formula; symmetry; system; theory; result
AgCoCl3; -; two-dimensional crystal; DFT (PBEsol); largest local magnetic moment (spin contribution) 2.363 μB
LaLuO3; R-3, #148; -; r2SCAN meta-GGA; "unit-cell edge length a 5.898 angstrom; unit cell dimension c 15.46 angstrom"